Computed values

[DD-PBE0 on HSE06 geometries] h-BN (P63/mmc), Mg on B's site next to N on B's site, at the measured lattice, charge 0, spin 1/2, about C1 symmetry: total spin population on the B atoms = 0.12 electrons, total spin population on the Mg atoms = 0.01 electrons, total spin population on the N atoms = 0.87 electrons